{"formula": "otherwise H-saturated Si(001)(2×1) containing rebonded SB steps", "case": "reaction SnCl4(g) → SnCl3* + Cl* (dissociative adsorption) at two neighbouring rebonded atoms at a step's foot (bare Si and bare Si), 4.73 nm² surface cell", "xc": "rev-vdW-DF2//r2SCAN+rVV10", "remark": "not checked against measurements", "ΔE_rxn from the separated reactants to the product [eV]": -3.50}
{"formula": "bare monoclinic ZrO2(-111)", "case": "ligand transfer O* + SOCl2 → O-SOCl* + Cl*, which hands Cl to a top Zr atom (originally bonded to 6 O), 1.33 nm² cell", "xc": "r2SCAN+rVV10", "remark": "not checked against measurements", "adsorption energy of the reactant in the initial state, negative when bound [eV]": -1.23}
{"formula": "cubic Ir (iridium)", "sg": "Fm-3m, No. 225", "case": "three-layer twin on (111), both interfaces combined", "xc": "RPBE on r2SCAN geometries", "remark": "not checked against measurements", "fault energy per unit area [mJ/m²]": 324}
{"formula": "free-standing Hf₀.₅Zr₀.₅O₂ slab (parent phase: monoclinic P21/c, orientation: (011), cation layers: 8)", "case": "layered Hf/Zr ordering, 5 adsorbed H₂O per face, 38 Å² surface cell", "xc": "LDA on r2SCAN+rVV10 geometries", "remark": "not checked against measurements; some molecules are loosely bound and turn easily; sensitive to the arrangement of H", "magnitude of the vacuum potential step across the slab [eV]": 0.00}
{"formula": "cubic RuAl (ruthenium monoaluminide)", "sg": "Pm-3m, No. 221", "case": "Li_Ru", "xc": "PBEsol on r2SCAN geometries", "remark": "not checked against measurements", "solution energy of Li relative to bulk Li and bulk Ru [eV]": 0.56}
{"formula": "Si substituting for W at the coincidence interface of tetragonal WSi₂(110) with N-terminated TiN(111)", "case": "0.71 nm² per antisite atom, 4:9 surface unit cells, rotation angle 0.2°, misfit strains of 1.2% and 0.4% taken up by TiN", "xc": "r²SCAN", "remark": "this method missed its lab check; an idealized interface, with no sites tried inside the TiN", "ΔW_sep per antisite (Rice–Wang), antisite on the WSi₂ fracture surface, negative if embrittling [eV]": -2.16, "ΔW_sep, antisite on the WSi₂ fracture surface, per unit area [J/m²]": -0.49}
{"formula": "gas-phase dissociative electron attachment e⁻ + Sn(acac) → Sn + acac⁻", "case": "acac: acetylacetonato", "xc": "B2GP-PLYP-D3(BJ)//ωB97X-D3(BJ)", "remark": "not checked against measurements; an atom's spin-orbit lowering may be too small", "thermochemical threshold at 0 K [eV]": 0.91}
{"formula": "reaction 2 Ni(PF3)4(g) + SiHCl3(g) + H2(g) → Ni2Si(s) + 8 PF3(g) + 3 HCl(g)", "xc": "CCSD(T) with measured sublimation enthalpies and rev-vdW-DF2's formation energy of the solid", "heat of reaction at 298 K (ΔH) [eV]": 4.22}